{"compound": "otherwise H-covered Si(001)-2×1 with rebonded SB steps", "system": "reaction NH3(g) → NH2* + H* (dissociative adsorption) at the two atoms of the upper terrace's last dimer (bare Si and bare Si), 4.73 nm² cell", "method": "transition-state theory on RPBE//r2SCAN+rVV10", "remark": "r2SCAN+rVV10 missed its lab check on barriers", "log10 of the reaction rate per free site in s⁻¹ from the gas at 1 Torr and 400 °C": 3.4, "log10 of the reaction rate per free site in s⁻¹ from the gas at 1 Torr and 600 °C": 3.2, "log10 of the reaction rate per free site in s⁻¹ from the gas at 1 Torr and 800 °C": 3.1, "log10 of the reaction rate per free site in s⁻¹ from the gas at 1 Torr and 1000 °C": 3.0, "log k (base 10, s⁻¹) referenced to the adsorbed state, T = 400 °C": 8.7, "log k (base 10, s⁻¹) referenced to the adsorbed state, T = 600 °C": 9.7}
{"compound": "α-cristobalite SiO2(101) with 4.9 single silanols per nm²", "system": "reaction O-SiH3* + NH3 → O-SiH2(NH2)* + H2 (co-reactant's ligand exchange; following O-H* + SiH3(NiPr2) → O-SiH3* + HNiPr2; the grafted Si is bonded to one O of the surface), 1.63 nm² cell", "method": "transition-state theory on ωB97M-V//r2SCAN+rVV10", "remark": "r2SCAN+rVV10 missed its lab check on barriers; a higher saddle may lie on the way", "log10 of the reaction rate per free site in s⁻¹ from the gas at 1 Torr and 100 °C": -9.9, "log10 of the reaction rate per free site in s⁻¹ from the gas at 1 Torr and 200 °C": -7.8, "log10 of the reaction rate per free site in s⁻¹ from the gas at 1 Torr and 300 °C": -6.4, "log10 of the reaction rate per free site in s⁻¹ from the gas at 1 Torr and 400 °C": -5.4, "log k (base 10, s⁻¹) referenced to the adsorbed state, T = 100 °C": -7.9, "log k (base 10, s⁻¹) referenced to the adsorbed state, T = 200 °C": -4.1}